clean (110) facet of Mo, reaction AlEt3 → AlEt2* + Et* (AlEt3 = triethylaluminium) at a full inhibitor layer of butanethiol (bound by BuSH → C4H9S* + ½ H2; 5.9 per nm²), less one molecule per cell,, at a gas pressure of 10 Pa, in a 1.54 nm² simulation cell by transition-state theory on r2SCAN+rVV10 (remark: not checked against measurements; from a constrained structure, not a true saddle; the inhibitors move aside, over an unknown barrier; the top may be a constrained point on the way into the layer; with estimated vibrations) → log10 of the prefactor of the reaction from the adsorbed state in s⁻¹ (250 °C) 11.1, log10 of the rate constant of the reaction from the adsorbed state in s⁻¹ (250 °C) -18.3
native-oxide model for ruthenium consisting of a disordered RuO2 layer on Ru(0001) with 3.8 OH per square nanometre, reaction O-H* + Hf(NMe2)4 → O-Hf(NMe2)3* + HNMe2 (Hf(NMe2)4 = tetrakis(dimethylamido)hafnium) at a full inhibitor layer of aniline (bound by aniline + OH* → C6H6N* + H2O; 3.8 per nm²), less one molecule per cell,, at a gas pressure of 10 Pa, in a 1.57 nm² simulation cell by transition-state theory on r2SCAN+rVV10 (remark: not checked against measurements; from a constrained structure, not a true saddle; its electronic state is in doubt; one patch of a glass that a learned potential made; the top may be a constrained point on the way into the layer; with estimated vibrations) → log10 of the prefactor of the reaction from the adsorbed state in s⁻¹ (250 °C) 10.0, log10 of the rate constant of the reaction from the adsorbed state in s⁻¹ (250 °C) 3.1
a-HfO2 (6.7 OH/nm²), reaction O-H* + MoO2Cl2 → O-MoOCl2(OH)*, at a gas pressure of 10 Pa, in a 1.19 nm² simulation cell by transition-state theory on r2SCAN+rVV10 (remark: this method missed its lab check on sticking probabilities; a higher saddle may lie on the way; one patch of a glass that a learned potential made; with estimated vibrations) → log10 of the prefactor of the reaction from the adsorbed state in s⁻¹ (250 °C) 13.4, log10 of the rate constant of the reaction from the adsorbed state in s⁻¹ (250 °C) 9.3
bare W(110), reaction [C2H3O2]* + HfCpCl3 → Cl* + [C2H3O2]Hf(C5H5)Cl2* (HfCpCl3 = trichloro(cyclopentadienyl)hafnium) at a full inhibitor layer of acetic acid (bound by AcOH → C2H3O2* + ½ H2; 7.4 per nm²), 1.48 nm² cell, gas at 10 Pa by transition-state theory on r2SCAN+rVV10 (remark: not checked against measurements; from a constrained structure, not a true saddle; with estimated vibrations) → log10 of the prefactor of the reaction from the adsorbed state in s⁻¹ (250 °C) 12.2, log10 of the rate constant of the reaction from the adsorbed state in s⁻¹ (250 °C) -31.2
clean (0001) facet of Ru, reaction C7H5O* + H2O → benzaldehyde + OH* at a full inhibitor layer of benzaldehyde (bound by benzaldehyde → C7H5O* + ½ H2; 2.5 per nm²), at a gas pressure of 10 Pa, in a 1.57 nm² simulation cell by transition-state theory on r2SCAN+rVV10 (remark: this method missed its lab check on layers' densities and losses; includes a rearrangement of the surface; with estimated vibrations) → log10 of the prefactor of the reaction from the adsorbed state in s⁻¹ (250 °C) 13.3, log10 of the rate constant of the reaction from the adsorbed state in s⁻¹ (250 °C) 1.9
a-Al2O3 (7.2 OH/nm²), reaction O-H* + MoOCl4 → O-MoOCl3* + HCl at a full inhibitor layer of ethanol (bound by EtOH + OH* → C2H5O* + H2O; 5.4 per nm²), less one molecule per cell,, at a gas pressure of 10 Pa, in a 1.11 nm² simulation cell by transition-state theory on r2SCAN+rVV10 (remark: not checked against measurements; from a constrained structure, not a true saddle; one patch of a glass that a learned potential made; the slab has a lower form; with estimated vibrations) → log10 of the prefactor of the reaction from the adsorbed state in s⁻¹ (400 °C) 13.2, log10 of the rate constant of the reaction from the adsorbed state in s⁻¹ (400 °C) -1.2
clean TiN (100) facet, reaction MoF6 → MoF6* (between the inhibitors) at a full inhibitor layer of butylphosphonic acid (bound by BuPO3H2 → PC4H10O3* + ½ H2; 5.6 per nm²), less one molecule per cell,, at a gas pressure of 10 Pa, in a 1.78 nm² simulation cell by transition-state theory on r2SCAN+rVV10 (remark: not checked against measurements; from a constrained structure, not a true saddle; the adsorbed precursor is ionized, so this holds only at about one per cell; the top may be a constrained point on the way into the layer; with estimated vibrations) → log10 of the prefactor of the reaction from the adsorbed state in s⁻¹ (400 °C) 12.2, log10 of the rate constant of the reaction from the adsorbed state in s⁻¹ (400 °C) 10.7
amorphous WO3 with 4.1 OH/nm² (model of the native oxide on W), reaction Mo(C6H6)2 → C12H11Mo* + H* (by C-H scission), at a gas pressure of 10 Pa, in a 1.46 nm² simulation cell by transition-state theory on r2SCAN+rVV10 (remark: this method missed its lab check on sticking probabilities; a higher saddle may lie on the way; a lower path may exist; an electron probably moves on adsorption; may be too low, as electrons probably enter the slab's coarsely sampled conduction band; one patch of a glass that a learned potential made; the adsorbed molecule is an ion; the path was followed in a higher electronic state; with estimated vibrations) → log10 of the prefactor of the reaction from the adsorbed state in s⁻¹ (250 °C) 12.3, log10 of the rate constant of the reaction from the adsorbed state in s⁻¹ (250 °C) -4.2
non-crystalline Si3N4 with 4.3 surface NH2 and 4.3 surface NH per square nanometer, reaction [C2H3O2]* + MoOF4 → F* + [C2H3O2]MoOF3 at a full inhibitor layer of acetic acid (bound by AcOH + NH2* → C2H3O2* + NH3; 4.3 per nm²), less one molecule per cell,, at a gas pressure of 10 Pa, in a 1.16 nm² simulation cell by transition-state theory on r2SCAN+rVV10 (remark: not checked against measurements; from a constrained structure, not a true saddle; its edge-sharing tetrahedra may be unusually reactive; one patch of a glass that a learned potential made; the slab has a lower form; with estimated vibrations) → log10 of the prefactor of the reaction from the adsorbed state in s⁻¹ (400 °C) 13.2, log10 of the rate constant of the reaction from the adsorbed state in s⁻¹ (400 °C) -0.5
a-TiO2 (4.1 OH/nm²), reaction [C5H7O2]* + MoO2Cl2 → Cl* + [C5H7O2]MoO2Cl* at a full inhibitor layer of acetylacetone (enol) (bound by Hacac + OH* → C5H7O2* + H2O; 2.0 per nm²), less one molecule per cell,, at a gas pressure of 10 Pa, in a 1.46 nm² simulation cell by transition-state theory on r2SCAN+rVV10 (remark: not checked against measurements; one patch of a glass that a learned potential made; with estimated vibrations) → log10 of the prefactor of the reaction from the adsorbed state in s⁻¹ (400 °C) 13.2, log10 of the rate constant of the reaction from the adsorbed state in s⁻¹ (400 °C) 3.9
amorphous Ta2O5 with 4.7 OH per nm², reaction O-H* + MoCl5 → O-MoCl4* + HCl at a full inhibitor layer of ethanol (bound by EtOH + OH* → C2H5O* + H2O; 4.7 per nm²), less one molecule per cell,, 1.27 nm² cell, gas at 10 Pa by transition-state theory on r2SCAN+rVV10 (remark: not checked against measurements; a surface atom is drawn up, over an unknown barrier; from a constrained structure, not a true saddle; one patch of a glass that a learned potential made; the slab has a lower form; the top may be a constrained point on the way into the layer; with estimated vibrations) → log10 of the prefactor of the reaction from the adsorbed state in s⁻¹ (400 °C) 13.2, log10 of the rate constant of the reaction from the adsorbed state in s⁻¹ (400 °C) 5.2
clean (111) facet of Cu, reaction Hf(NMe2)4 → Hf(NMe2)3* + NMe2* (Hf(NMe2)4 = tetrakis(dimethylamido)hafnium) at a full inhibitor layer of pyridine (bound by pyridine → C5H4N* + ½ H2; 4.7 per nm²), less one molecule per cell,, at a gas pressure of 10 Pa, in a 1.48 nm² simulation cell by transition-state theory on r2SCAN+rVV10 (remark: not checked against measurements; from a constrained structure, not a true saddle; the inhibitors move aside, over an unknown barrier; with estimated vibrations) → log10 of the prefactor of the reaction from the adsorbed state in s⁻¹ (250 °C) 9.9, log10 of the rate constant of the reaction from the adsorbed state in s⁻¹ (250 °C) -18.0
bare C54-TiSi2(001), reaction Ru(tmm)(CO)3 → Ru(tmm)(CO)2* + CO* (Ru(tmm)(CO)3 = tricarbonyl(trimethylenemethane)ruthenium) at a full inhibitor layer of acetylacetone (enol) (bound by Hacac → C5H7O2* + H*; 2.6 per nm²), 1.57 nm² cell, gas at 10 Pa by transition-state theory on r2SCAN+rVV10 (remark: not checked against measurements; a higher saddle may lie on the way; from a constrained structure, not a true saddle; the inhibitors move aside, over an unknown barrier; the slab has a lower form; with estimated vibrations) → log10 of the prefactor of the reaction from the adsorbed state in s⁻¹ (250 °C) 11.4, log10 of the rate constant of the reaction from the adsorbed state in s⁻¹ (250 °C) -9.8
a-SiO2 (4.1 OH/nm²), reaction [C2H3O2]* + Ru(cymene)(chd) → [C2H3O2]Ru(cymene)* + chd (Ru(cymene)(chd) = (1,3-cyclohexadiene)(p-cymene)ruthenium) at a full inhibitor layer of acetic acid (bound by AcOH + OH* → C2H3O2* + H2O; 3.4 per nm²), less one molecule per cell,, at a gas pressure of 10 Pa, in a 1.45 nm² simulation cell by transition-state theory on r2SCAN+rVV10 (remark: not checked against measurements; from a constrained structure, not a true saddle; one patch of a glass that a learned potential made; the slab has a lower form; the true top may be higher; with estimated vibrations) → log10 of the prefactor of the reaction from the adsorbed state in s⁻¹ (250 °C) 12.5, log10 of the rate constant of the reaction from the adsorbed state in s⁻¹ (250 °C) -17.4
amorphous Si2N2O with 1.7 NH2, 3.4 OH and 3.4 NH per nm², reaction O-[C3H9Si]* + MoO2Cl2 → O-MoOCl2(O[C3H9Si])* at a full inhibitor layer of (dimethylamino)trimethylsilane (bound by SiMe3(NMe2) + H* → SiC3H9* + C2H7N; 2.5 per nm²), less one molecule per cell,, 1.18 nm² cell, gas at 10 Pa by transition-state theory on r2SCAN+rVV10 (remark: not checked against measurements; an unconfirmed saddle; its edge-sharing tetrahedra may be unusually reactive; one patch of a glass that a learned potential made; the slab has a lower form; with estimated vibrations) → log10 of the prefactor of the reaction from the adsorbed state in s⁻¹ (400 °C) 13.2, log10 of the rate constant of the reaction from the adsorbed state in s⁻¹ (400 °C) -3.7
clean (0001) facet of Co, reaction [C4H9S]* + Ru(EtCp)2 → EtCp* + [C4H9S]Ru(EtCp) (Ru(EtCp)2 = bis(ethylcyclopentadienyl)ruthenium) at a full inhibitor layer of butanethiol (bound by BuSH → C4H9S* + ½ H2; 6.1 per nm²), at a gas pressure of 10 Pa, in a 1.47 nm² simulation cell by transition-state theory on r2SCAN+rVV10 (remark: not checked against measurements; a structure isn't fully relaxed; a surface atom is drawn up, over an unknown barrier; an inhibitor lifts off the surface, over an unknown barrier; from a constrained structure, not a true saddle; with estimated vibrations) → log10 of the prefactor of the reaction from the adsorbed state in s⁻¹ (250 °C) 13.1, log10 of the rate constant of the reaction from the adsorbed state in s⁻¹ (250 °C) -53.1
amorphous MoO3 slab with a surface OH density of 4.1 per nm², modeling the native oxide on molybdenum, reaction O-H* + RuO4 → O-RuO3(OH)*, at a gas pressure of 10 Pa, in a 1.46 nm² simulation cell by transition-state theory on r2SCAN+rVV10 (remark: this method missed its lab check on sticking probabilities; an upper limit; from a constrained structure, not a true saddle; one patch of a glass that a learned potential made; with estimated vibrations) → log10 of the prefactor of the reaction from the adsorbed state in s⁻¹ (250 °C) 13.2, log10 of the rate constant of the reaction from the adsorbed state in s⁻¹ (250 °C) 4.2
bare Rh(111), reaction BuSH → C4H9S* + H* (by C-H scission; BuSH = butanethiol), 0.99 nm² cell, gas at 10 Pa by transition-state theory on r2SCAN+rVV10 (remark: this method missed its lab check on sticking probabilities; a lower path may exist; r2SCAN+rVV10's magnetism here may be an artefact; with estimated vibrations) → log10 of the prefactor of the reaction from the adsorbed state in s⁻¹ (250 °C) 12.6, log10 of the rate constant of the reaction from the adsorbed state in s⁻¹ (250 °C) 7.1
Cu2O(100) with 5.6 bridging OH per nm² (a model of copper's native oxide), reaction HfCp(NMe2)3 → Hf(C5H5)(NMe2)2* + NMe2* (with further changes of bonds; HfCp(NMe2)3 = (cyclopentadienyl)tris(dimethylamido)hafnium), 1.43 nm² cell, gas at 10 Pa by transition-state theory on r2SCAN+rVV10 (remark: this method missed its lab check on sticking probabilities; a lower path may exist; with estimated vibrations) → log10 of the prefactor of the reaction from the adsorbed state in s⁻¹ (250 °C) 11.6, log10 of the rate constant of the reaction from the adsorbed state in s⁻¹ (250 °C) 5.7
wurtzite CoO(0001) with 5.7 bridging OH per nm² (a model of cobalt's native oxide), reaction Ru(tmm)(CO)3 → Ru(tmm)(CO)2* + CO (Ru(tmm)(CO)3 = tricarbonyl(trimethylenemethane)ruthenium) at a full inhibitor layer of acetylacetone (enol) (bound by Hacac + OH* → C5H7O2* + H2O; 2.8 per nm²), 1.40 nm² cell, gas at 10 Pa by transition-state theory on r2SCAN+rVV10 (remark: not checked against measurements; a higher saddle may lie on the way; with estimated vibrations) → log10 of the prefactor of the reaction from the adsorbed state in s⁻¹ (250 °C) 13.0, log10 of the rate constant of the reaction from the adsorbed state in s⁻¹ (250 °C) -13.6